Simulation summary

heavily cadmium-doped AlAs (F-43m, 1.4×10²¹ dopant atoms/cm³ on 6.25% of the aluminum sites), periodically repeated neutral dopants, lattice constants fixed at the undoped r2SCAN values, no SOC by TASK on r2SCAN geometries (remark: not checked against measurements) => unfolded spectral weight at the Fermi wave vector kF 61 %, Cd-derived fraction of the band at the Fermi level EF 8.2 %, pre-doping band weight on the replaced atom at EF 1.0 %
Si3Ge (P-4m2) with Tl on 2.08% of the Si sites (7.5×10²⁰ cm⁻³), ordered alloy, periodic array of neutral dopants, site beside 2 Si and 2 Ge, at the undoped r2SCAN lattice, site symmetry mm2, no spin-orbit coupling by LAK on r2SCAN geometries (remark: not checked against measurements; another form is close in energy, and other methods may prefer it; the band is ill-defined at some k-points) => unfolded spectral weight at the Fermi wave vector kF 63 %, Tl-derived fraction of the band at the Fermi level EF 11 %, pre-doping band weight on the replaced atom at EF 1.4 %
AlP (F-43m) with Cd on 6.25% of the Al sites (1.5×10²¹ cm⁻³), periodic array of neutral dopants, at the undoped r2SCAN lattice, no spin-orbit coupling by TASK on r2SCAN geometries (remark: not checked against measurements) => unfolded spectral weight at the Fermi wave vector kF 58 %, Cd-derived fraction of the band at the Fermi level EF 8.9 %, pre-doping band weight on the replaced atom at EF 1.0 %